Relaxed structures from a DFT study of an ordered monolayer of the thiol C6H5F9S (R-SH → RS* + ½ H2, R = 1H,1H,2H,2H-perfluorohexyl) on bare TiN(100)

They can include metastable forms, forms that only their symmetry keeps from distorting, and reference structures, such as a clean host or a free molecule. Many lattices were held, and may come from another functional. Learned potentials proposed many of the starting structures, and made any amorphous part.

A slab (12 C, 18 F, 8 H, 24 N, 2 S and 24 Ti atoms), relaxed in rev-vdW-DF2 with the first 24 atoms held:
88
Lattice="4.9708 -3.3138 0 4.9708 7.4561 0 0 0 36" pbc="T T F"
N 2.485 -1.657 1
Ti 4.556 -1.243 1
N 0 0 1
Ti 2.071 0.414 1
N 4.142 0.828 1
Ti 6.213 1.243 1
N 1.657 2.485 1
Ti 3.728 2.9 1
N 5.799 3.314 1
Ti 7.87 3.728 1
N 3.314 4.971 1
Ti 5.385 5.385 1
Ti 2.485 -1.657 3.112
N 4.556 -1.243 3.112
Ti 0 0 3.112
N 2.071 0.414 3.112
Ti 4.142 0.828 3.112
N 6.213 1.243 3.112
Ti 1.657 2.485 3.112
N 3.728 2.9 3.112
Ti 5.799 3.314 3.112
N 7.87 3.728 3.112
Ti 3.314 4.971 3.112
N 5.385 5.385 3.112
Ti 4.542 -1.232 5.216
Ti 2.083 0.406 5.207
Ti 6.21 1.262 5.233
N 1.663 2.489 5.24
Ti 7.852 3.728 5.243
N 4.969 7.45 5.239
N 4.141 0.831 5.26
Ti 3.754 2.902 5.26
N 5.806 3.312 5.29
N 3.315 4.97 5.278
Ti 5.388 5.362 5.268
N 7.453 5.8 5.265
Ti 1.666 2.478 7.228
Ti 4.969 7.443 7.227
N 4.603 -1.277 7.256
N 2.022 0.448 7.268
N 6.175 1.192 7.277
N 7.907 3.786 7.303
Ti 2.501 -1.615 7.367
Ti 4.129 0.807 7.372
N 3.73 2.888 7.439
Ti 5.831 3.302 7.404
Ti 3.311 4.957 7.397
N 5.391 5.39 7.461
S 3.58 -0.484 9.513
S 7.054 2.166 9.572
H 8.479 4.092 10.004
H 1.768 1.056 10.093
C 8.159 3.209 10.586
C 2.508 0.459 10.657
H 4.078 5.916 10.817
H 3.868 2.149 10.932
H 1.958 -0.262 11.282
C 3.401 1.348 11.531
H 6.656 4.359 11.678
C 7.473 3.647 11.883
H 4.213 0.739 11.961
F 4.077 -2.048 12.235
F 6.674 -0.421 12.212
H 7.038 2.775 12.4
C 2.637 1.981 12.679
C 8.469 4.296 12.826
F 4.11 3.809 13.015
F 4.523 6.73 13.104
F 1.946 1.017 13.379
C 3.568 2.733 13.684
F 6.851 5.658 13.869
F 4.593 1.894 14.032
C 7.84 4.759 14.172
F 4.314 -0.869 14.669
F 6.92 0.846 14.679
F 7.263 3.664 14.765
C 2.914 3.251 15.004
C 3.83 -2.03 15.205
F 4.869 -2.87 15.469
F 4.55 4.966 15.455
F 2.34 2.209 15.673
C 3.885 3.939 16.021
F 2.138 -0.832 16.431
F 4.779 3.052 16.512
C 3.188 -1.665 16.583
F 3.147 4.42 17.051
F 7.749 4.681 17.238
F 4.125 -1.044 17.339

A slab (12 C, 18 F, 8 H, 24 N, 2 S and 24 Ti atoms), relaxed in rev-vdW-DF2 with the first 24 atoms held:
88
Lattice="4.9708 -3.3138 0 4.9708 7.4561 0 0 0 36" pbc="T T F"
N 2.485 -1.657 1
Ti 4.556 -1.243 1
N 0 0 1
Ti 2.071 0.414 1
N 4.142 0.828 1
Ti 6.213 1.243 1
N 1.657 2.485 1
Ti 3.728 2.9 1
N 5.799 3.314 1
Ti 7.87 3.728 1
N 3.314 4.971 1
Ti 5.385 5.385 1
Ti 2.485 -1.657 3.112
N 4.556 -1.243 3.112
Ti 0 0 3.112
N 2.071 0.414 3.112
Ti 4.142 0.828 3.112
N 6.213 1.243 3.112
Ti 1.657 2.485 3.112
N 3.728 2.9 3.112
Ti 5.799 3.314 3.112
N 7.87 3.728 3.112
Ti 3.314 4.971 3.112
N 5.385 5.385 3.112
Ti 4.541 -1.23 5.217
Ti 2.086 0.405 5.207
Ti 6.213 1.262 5.233
N 1.664 2.489 5.24
Ti 7.853 3.729 5.242
N 4.97 7.451 5.239
N 4.143 0.833 5.261
Ti 3.756 2.902 5.259
N 5.807 3.312 5.291
N 3.316 4.971 5.276
Ti 5.39 5.362 5.268
N 7.453 5.8 5.265
Ti 1.668 2.479 7.229
Ti 4.97 7.443 7.227
N 4.604 -1.277 7.253
N 2.023 0.449 7.268
N 6.178 1.194 7.278
N 7.908 3.786 7.302
Ti 2.501 -1.613 7.366
Ti 4.131 0.809 7.371
N 3.732 2.888 7.438
Ti 5.836 3.304 7.405
Ti 3.313 4.957 7.396
N 5.393 5.391 7.461
S 3.593 -0.473 9.51
S 7.079 2.162 9.579
H 8.499 4.095 9.989
H 1.783 1.066 10.103
C 8.204 3.205 10.573
C 2.541 0.485 10.66
H 4.135 5.918 10.775
H 3.871 2.207 10.884
H 2.011 -0.23 11.309
C 3.448 1.394 11.498
H 6.714 4.324 11.714
H 4.291 0.802 11.892
C 7.55 3.626 11.892
F 4.141 -2.046 12.2
F 6.724 -0.407 12.253
H 7.147 2.746 12.42
C 2.716 2.004 12.678
C 8.56 4.294 12.808
F 4.171 3.85 12.992
F 4.632 6.743 13.067
F 2.064 1.022 13.39
C 3.667 2.757 13.662
F 6.964 5.66 13.876
F 4.716 1.929 13.964
C 7.951 4.754 14.164
F 4.457 -0.897 14.649
F 7.038 0.842 14.728
F 7.375 3.659 14.757
C 3.045 3.246 15.009
C 3.952 -2.045 15.192
F 4.688 4.957 15.443
F 4.976 -2.903 15.461
F 2.493 2.19 15.673
C 4.041 3.918 16.011
F 2.293 -0.796 16.415
F 4.95 3.024 16.458
C 3.317 -1.661 16.569
F 3.334 4.379 17.07
F 7.842 4.699 17.223
F 4.271 -1.069 17.327

A slab (12 C, 18 F, 8 H, 24 N, 2 S and 24 Ti atoms), relaxed in rev-vdW-DF2 with the first 24 atoms held:
88
Lattice="7.4561 5.7992 0 -4.9708 3.3138 0 0 0 36" pbc="T T F"
N 0 0 1
N -2.485 1.657 1
Ti -0.414 2.071 1
N 1.657 2.485 1
Ti 3.728 2.9 1
Ti -2.9 3.728 1
N -0.828 4.142 1
Ti 1.243 4.557 1
N 3.314 4.971 1
Ti 5.385 5.385 1
N 0.829 6.628 1
Ti 2.9 7.042 1
Ti 0 0 3.112
Ti -2.485 1.657 3.112
N -0.414 2.071 3.112
Ti 1.657 2.485 3.112
N 3.728 2.9 3.112
N -2.9 3.728 3.112
Ti -0.828 4.142 3.112
N 1.243 4.557 3.112
Ti 3.314 4.971 3.112
N 5.385 5.385 3.112
Ti 0.829 6.628 3.112
N 2.9 7.042 3.112
N -0.002 0.007 5.249
N -2.48 1.66 5.245
Ti -2.906 3.741 5.226
Ti 1.227 4.538 5.247
N 3.31 4.977 5.243
Ti 5.402 5.389 5.211
Ti -1.25 6.197 5.222
N 0.827 6.623 5.242
Ti 2.893 7.076 5.215
Ti -0.393 2.06 5.254
N 1.663 2.486 5.276
N -0.832 4.135 5.277
Ti 3.299 4.98 7.232
Ti 0.832 6.643 7.247
Ti 4.971 7.452 7.245
N 3.765 2.955 7.273
N -2.919 3.687 7.25
N 5.355 5.393 7.313
N 2.905 7.025 7.339
N -0.414 2.072 7.421
Ti 1.684 2.463 7.383
Ti -0.822 4.148 7.391
N 1.245 4.558 7.436
Ti 2.474 9.094 7.456
S -2.064 4.781 9.559
H 4.228 3.483 9.676
S 2.45 8.657 9.792
H -0.116 1.952 10.091
C -1.108 6.067 10.422
H -1.677 1.186 10.487
F 3.308 5.586 10.51
C -0.582 1.094 10.596
H -0.226 5.605 10.886
H 1.95 3.521 11.151
C 2.999 3.456 11.482
C 3.482 4.87 11.698
F 4.836 4.895 11.967
C -0.199 1.074 12.078
H 0.899 1.064 12.193
F -0.274 3.457 12.239
H 3.014 2.905 12.434
H 6.865 5.974 12.571
F 2.958 7.038 12.562
F -2.13 2.34 12.667
F 1.414 5.463 12.722
C -0.758 2.281 12.797
C 2.763 5.713 12.806
C -0.404 2.326 14.318
C 3.222 5.442 14.274
F 0.928 2.64 14.417
F 4.525 5.814 14.419
F 3.126 4.104 14.542
F -1.099 4.582 14.642
F -0.577 1.082 14.863
F -2.545 2.987 15.164
C -1.225 3.333 15.182
F 2.518 7.545 15.198
F 1.108 5.879 15.357
C 2.415 6.211 15.372
F 2.93 5.891 16.583
C -0.826 3.403 16.695
F 0.495 3.613 16.875
F -1.166 2.252 17.32
F -1.507 4.422 17.271

A slab (12 C, 18 F, 8 H, 28 N, 2 S and 28 Ti atoms), relaxed in rev-vdW-DF2 with the first 28 atoms held:
96
Lattice="-5.7992 7.4561 0 -5.7992 -3.3138 0 0 0 36" pbc="T T F"
Ti -6.214 -1.243 1
N -4.142 -0.829 1
Ti -2.071 -0.414 1
N 0 0 1
N -6.628 0.828 1
Ti -4.557 1.243 1
N -2.485 1.657 1
N -9.113 2.485 1
Ti -7.042 2.9 1
N -4.971 3.314 1
Ti -2.9 3.728 1
Ti -9.527 4.556 1
N -7.456 4.971 1
Ti -5.385 5.385 1
N -6.214 -1.243 3.112
Ti -4.142 -0.829 3.112
N -2.071 -0.414 3.112
Ti 0 0 3.112
Ti -6.628 0.828 3.112
N -4.557 1.243 3.112
Ti -2.485 1.657 3.112
Ti -9.113 2.485 3.112
N -7.042 2.9 3.112
Ti -4.971 3.314 3.112
N -2.9 3.728 3.112
N -9.527 4.557 3.112
Ti -7.456 4.971 3.112
N -5.385 5.385 3.112
Ti -6.201 -1.225 5.231
Ti -2.085 -0.401 5.214
N -9.122 2.48 5.239
Ti -7.046 2.888 5.247
Ti -2.895 3.714 5.215
N -11.595 4.143 5.239
Ti -9.503 4.574 5.207
Ti -5.411 5.369 5.226
N -4.137 -0.827 5.274
N -6.628 0.826 5.28
Ti -4.555 1.232 5.261
N -2.481 1.663 5.265
N -4.975 3.305 5.257
N -7.458 4.972 5.266
Ti -9.121 2.479 7.229
Ti -11.59 4.134 7.221
N -6.145 -1.272 7.288
N -2.034 -0.357 7.277
Ti -5.004 3.307 7.263
N -2.959 3.758 7.275
N -9.555 4.504 7.264
Ti -4.094 -0.838 7.38
Ti -6.635 0.795 7.38
N -4.549 1.241 7.446
Ti -2.467 1.685 7.37
N -7.065 2.895 7.43
Ti -7.473 4.988 7.375
N -5.398 5.381 7.395
S -7.351 -0.618 9.544
S -2.748 -1.566 9.559
H -9.623 3.729 9.684
H -3.688 3.815 9.876
C -9.226 4.442 10.434
H -3.974 1.348 10.48
C -2.967 3.289 10.533
H -5.388 -2.172 10.928
H -8.382 3.957 10.95
C -3.612 2.081 11.221
F -5.536 5.978 11.235
H -8.4 0.701 11.275
F -5.858 2.863 11.335
C -10.327 4.811 11.433
H -2.858 1.577 11.839
C -4.773 2.469 12.11
C -10.805 3.563 12.148
H -4.142 -1.938 12.181
F -5.621 0.256 12.268
F -1.421 0.127 12.66
F -9.74 2.934 12.76
F -4.434 3.531 12.919
C -5.228 1.315 13.055
F -6.784 4.855 13.334
C -6.069 7.127 13.258
F -7.441 2.13 13.382
F -4.135 0.929 13.785
F -5.586 -2.662 14.081
F -7.515 -0.498 14.063
C -6.375 1.622 14.063
C -6.45 5.903 14.146
F -3.032 -1.429 14.415
C -6.912 0.398 14.877
F -5.38 5.563 14.918
F -5.938 2.542 14.97
C -7.672 6.116 15.104
F -5.916 -0.217 15.551
F -1.822 -0.139 15.723
F -7.826 0.845 15.767
F -7.667 5.144 16.045

A slab (12 C, 18 F, 8 H, 28 N, 2 S and 28 Ti atoms), relaxed in rev-vdW-DF2 with the first 28 atoms held:
96
Lattice="-5.7992 7.4561 0 -5.7992 -3.3138 0 0 0 36" pbc="T T F"
Ti -6.214 -1.243 1
N -4.142 -0.829 1
Ti -2.071 -0.414 1
N 0 0 1
N -6.628 0.828 1
Ti -4.557 1.243 1
N -2.485 1.657 1
N -9.113 2.485 1
Ti -7.042 2.9 1
N -4.971 3.314 1
Ti -2.9 3.728 1
Ti -9.527 4.556 1
N -7.456 4.971 1
Ti -5.385 5.385 1
N -6.214 -1.243 3.112
Ti -4.142 -0.829 3.112
N -2.071 -0.414 3.112
Ti 0 0 3.112
Ti -6.628 0.828 3.112
N -4.557 1.243 3.112
Ti -2.485 1.657 3.112
Ti -9.113 2.485 3.112
N -7.042 2.9 3.112
Ti -4.971 3.314 3.112
N -2.9 3.728 3.112
N -9.527 4.557 3.112
Ti -7.456 4.971 3.112
N -5.385 5.385 3.112
N -5.798 -3.31 5.245
Ti -6.196 -1.217 5.239
Ti -2.085 -0.422 5.206
Ti -8.668 0.416 5.215
Ti -4.584 1.227 5.243
N -2.486 1.656 5.247
N -9.119 2.481 5.245
Ti -7.042 2.892 5.233
Ti -9.509 4.566 5.215
Ti -5.404 5.374 5.23
N -4.138 -0.831 5.279
N -6.627 0.829 5.266
N -4.964 3.31 5.255
N -7.456 4.969 5.263
Ti -2.486 1.669 7.239
Ti -9.103 2.474 7.242
Ti -5.793 7.448 7.229
N -2.04 -0.363 7.263
Ti -4.992 3.32 7.252
N -2.917 3.721 7.327
N -9.555 4.501 7.281
N -6.201 -1.26 7.393
Ti -4.112 -0.856 7.38
N -4.539 1.244 7.388
N -7.045 2.924 7.358
Ti -7.467 4.994 7.374
N -5.388 5.381 7.398
Ti -6.615 0.809 7.479
S -8.462 5.9 9.551
H -3.107 2.969 9.693
H -9.376 3.672 9.768
S -6.854 0.911 9.863
H -1.727 1.89 10.081
C -7.989 -0.443 10.304
C -9.057 4.452 10.485
H -5.292 -2.312 10.878
H -8.195 4.049 11.04
F -5.175 5.845 11.342
F -4.898 2.876 11.45
C -10.209 4.783 11.437
F -3.808 0.937 11.55
C -2.556 2.955 11.791
H -4.119 -1.883 12.145
H -8.507 0.691 12.084
C -3.847 2.218 12.068
C -10.607 3.541 12.216
H -7.553 -0.771 12.419
F -1.301 -0.061 12.456
F -9.531 3.064 12.946
C -5.995 7.075 13.206
F -6.56 2.012 13.397
F -6.559 4.765 13.358
F -5.443 0.094 13.484
C -4.175 2.115 13.586
F -5.693 -2.624 14.007
C -5.497 1.375 13.965
F -4.224 3.384 14.093
C -6.358 5.874 14.132
F -3.137 1.462 14.201
F -2.951 -1.338 14.255
F -5.321 5.656 14.991
C -7.636 6.03 15.017
C -5.801 1.263 15.494
F -6.99 0.63 15.645
F -1.752 -0.337 15.811
F -7.749 4.933 15.801
F -4.851 0.545 16.133
F -5.887 2.483 16.066

A slab (12 C, 18 F, 8 H, 28 N, 2 S and 28 Ti atoms), relaxed in rev-vdW-DF2 with the first 28 atoms held:
96
Lattice="-5.7992 7.4561 0 -5.7992 -3.3138 0 0 0 36" pbc="T T F"
Ti -6.214 -1.243 1
N -4.142 -0.829 1
Ti -2.071 -0.414 1
N 0 0 1
N -6.628 0.828 1
Ti -4.557 1.243 1
N -2.485 1.657 1
N -9.113 2.485 1
Ti -7.042 2.9 1
N -4.971 3.314 1
Ti -2.9 3.728 1
Ti -9.527 4.556 1
N -7.456 4.971 1
Ti -5.385 5.385 1
N -6.214 -1.243 3.112
Ti -4.142 -0.829 3.112
N -2.071 -0.414 3.112
Ti 0 0 3.112
Ti -6.628 0.828 3.112
N -4.557 1.243 3.112
Ti -2.485 1.657 3.112
Ti -9.113 2.485 3.112
N -7.042 2.9 3.112
Ti -4.971 3.314 3.112
N -2.9 3.728 3.112
N -9.527 4.557 3.112
Ti -7.456 4.971 3.112
N -5.385 5.385 3.112
Ti -6.212 -1.23 5.222
Ti -2.07 -0.432 5.216
Ti -8.665 0.424 5.223
Ti -4.591 1.234 5.238
N -2.492 1.652 5.248
Ti -7.043 2.901 5.224
N -4.962 3.315 5.249
N -11.592 4.145 5.249
Ti -9.496 4.556 5.236
Ti -5.415 5.375 5.233
N -4.141 -0.832 5.252
N -6.627 0.831 5.258
N -9.122 2.481 5.255
N -7.455 4.969 5.258
Ti -2.48 1.659 7.237
Ti -4.981 3.313 7.247
Ti -5.796 7.447 7.244
N -6.21 -1.264 7.346
Ti -4.144 -0.834 7.263
N -2.069 -0.388 7.325
Ti -9.095 2.479 7.262
N -7.037 2.912 7.31
N -4.552 1.237 7.377
N -2.917 3.712 7.351
N -9.538 4.544 7.369
N -5.375 5.381 7.367
Ti -6.639 0.818 7.473
Ti -7.466 4.984 7.469
S -6.941 0.909 9.835
H -4.668 1.728 9.803
H -5.417 6.155 9.797
H -0.891 -0.034 9.949
S -7.632 5.183 9.856
H -5.855 3.023 10.207
C -6.363 6.422 10.298
C -5.566 1.972 10.393
F -2.919 1.765 11.521
F -9.592 3.301 11.503
F -4.949 -2.263 11.731
F -3.927 3.73 11.827
C -6.143 6.448 11.816
C -5.266 1.761 11.881
H -5.193 0.686 12.113
C -3.938 2.403 12.219
C -10.667 3.877 12.156
H -6.046 5.419 12.195
H -1.189 -0.53 12.332
H -6.058 2.194 12.511
F -6.999 -0.903 13.422
F -7.93 3.845 13.529
F -3.144 -1.635 13.602
C -3.569 2.357 13.73
C -10.323 3.87 13.677
F -8.023 1.021 13.819
C -8.004 -0.308 14.13
F -3.544 1.04 14.113
F -10.297 2.567 14.097
C -8.971 4.541 14.08
F -5.531 -2.95 14.354
F -4.566 2.988 14.429
C -7.624 -0.409 15.643
C -8.69 4.629 15.615
F -6.42 0.187 15.819
F -7.459 5.165 15.794
F -1.73 1.619 16.046
F -3.795 -2.037 16.234
F -8.713 3.404 16.186
F -8.534 0.225 16.414

A slab (6 C, 9 F, 4 H, 16 N, 1 S and 16 Ti atoms), relaxed in rev-vdW-DF2 with the first 16 atoms held:
52
Lattice="4.9708 -3.3138 0 3.3138 4.9708 0 0 0 36" pbc="T T F"
N 2.485 -1.657 1
Ti 4.556 -1.243 1
N 0 0 1
Ti 2.071 0.414 1
N 4.142 0.828 1
Ti 6.213 1.243 1
N 1.657 2.485 1
Ti 3.728 2.9 1
Ti 2.485 -1.657 3.112
N 4.556 -1.243 3.112
Ti 0 0 3.112
N 2.071 0.414 3.112
Ti 4.142 0.828 3.112
N 6.213 1.243 3.112
Ti 1.657 2.485 3.112
N 3.728 2.9 3.112
N 2.487 -1.654 5.243
Ti 2.051 0.428 5.245
N 4.139 0.826 5.243
Ti 6.226 1.234 5.233
Ti 3.713 2.909 5.235
Ti 4.577 -1.257 5.26
N 6.628 -0.826 5.274
N 8.282 1.655 5.272
Ti 2.501 -1.646 7.241
Ti 4.131 0.814 7.24
N 6.166 1.275 7.278
N 3.773 2.867 7.285
N 4.556 -1.241 7.448
Ti 6.633 -0.805 7.391
N 2.072 0.415 7.415
Ti 3.312 4.95 7.387
S 2.635 3.654 9.558
H 5.82 1.96 9.688
C 6.372 1.356 10.434
F 2.805 -0.657 10.705
H 5.639 0.702 10.924
H 4.699 -2.32 11.069
C 7.057 2.264 11.465
C 2.875 -1.513 11.802
F 4.899 3.066 12.085
F 2.62 1.472 12.325
H 7.281 1.703 12.385
F 4.685 -0.31 12.755
C 3.387 -0.681 13.017
C 2.576 0.604 13.376
F 1.27 0.262 13.608
F 3.396 -1.495 14.12
C 3.063 1.374 14.649
F 4.387 1.637 14.599
F 2.393 2.55 14.721
F 2.802 0.662 15.767

A slab (6 C, 9 F, 4 H, 16 N, 1 S and 16 Ti atoms), relaxed in rev-vdW-DF2 with the first 16 atoms held:
52
Lattice="4.9708 -3.3138 0 3.3138 4.9708 0 0 0 36" pbc="T T F"
N 2.485 -1.657 1
Ti 4.556 -1.243 1
N 0 0 1
Ti 2.071 0.414 1
N 4.142 0.828 1
Ti 6.213 1.243 1
N 1.657 2.485 1
Ti 3.728 2.9 1
Ti 2.485 -1.657 3.112
N 4.556 -1.243 3.112
Ti 0 0 3.112
N 2.071 0.414 3.112
Ti 4.142 0.828 3.112
N 6.213 1.243 3.112
Ti 1.657 2.485 3.112
N 3.728 2.9 3.112
N 2.485 -1.656 5.25
Ti 4.55 -1.218 5.249
N 6.627 -0.828 5.245
Ti 2.087 0.416 5.233
Ti 6.195 1.243 5.237
N 4.141 0.83 5.263
N 8.283 1.657 5.254
Ti 3.735 2.876 5.256
Ti 4.968 -3.311 7.249
Ti 2.482 -1.655 7.274
N 2.041 0.419 7.331
Ti 1.659 2.49 7.255
N 4.566 -1.259 7.373
N 6.229 1.246 7.363
N 3.73 2.909 7.393
Ti 4.144 0.811 7.473
H 2.787 2.598 9.618
S 3.988 0.497 9.849
C 3.001 1.913 10.456
H 2.046 1.538 10.848
F 8.113 1.543 10.766
H 4.783 2.933 11.202
C 3.761 2.687 11.539
C 3.055 3.989 11.859
F 6.683 0.471 12.086
F 4.499 -1.375 12.521
H 3.848 2.083 12.455
F 1.624 0.109 12.795
C 3.641 4.738 13.096
C 4.538 -2.262 13.556
F 6.57 2.379 13.905
F 3.668 3.869 14.155
F 1.48 2.105 14.589
C 5.152 -1.521 14.789
F 4.46 -0.374 14.987
F 5.054 -2.28 15.904

A slab (6 C, 9 F, 4 H, 16 N, 1 S and 16 Ti atoms), relaxed in rev-vdW-DF2 with the first 16 atoms held:
52
Lattice="5.7992 3.3138 0 -4.9708 3.3138 0 0 0 36" pbc="T T F"
N 0 0 1
N -2.485 1.657 1
Ti -0.414 2.071 1
N 1.657 2.485 1
Ti 3.728 2.9 1
Ti -2.9 3.728 1
N -0.828 4.142 1
Ti 1.243 4.556 1
Ti 0 0 3.112
Ti -2.485 1.657 3.112
N -0.414 2.071 3.112
Ti 1.657 2.485 3.112
N 3.728 2.9 3.112
N -2.9 3.728 3.112
Ti -0.828 4.142 3.112
N 1.243 4.557 3.112
N -2.485 1.658 5.245
Ti -0.402 2.062 5.223
Ti 3.725 2.897 5.243
Ti -2.909 3.74 5.223
N -0.827 4.141 5.245
Ti 1.243 4.558 5.237
N 1.658 2.488 5.266
N 0.827 6.626 5.272
Ti -0.816 4.16 7.243
Ti 3.297 4.95 7.241
N -0.459 2.098 7.279
N -2.855 3.694 7.274
Ti 0.02 0.032 7.369
Ti 1.638 2.465 7.379
N 3.727 2.9 7.418
N 1.243 4.559 7.411
S 0.76 1.426 9.567
H -2.32 3.224 9.783
C -2.768 4.004 10.425
H -2.014 4.8 10.55
F 2.173 4.598 10.948
F 0.499 5.918 11.567
C -3.055 3.439 11.816
C 1.805 5.568 11.864
H -2.102 3.106 12.259
H 1.503 0.904 12.471
F 0.4 3.119 12.516
C 1.796 4.905 13.283
F 2.966 4.204 13.437
C 0.597 3.957 13.584
F -0.531 4.706 13.766
F 1.77 5.899 14.229
F 1.739 2.147 14.692
C 0.753 3.057 14.852
F -0.41 2.394 15.057
F 1.024 3.808 15.943
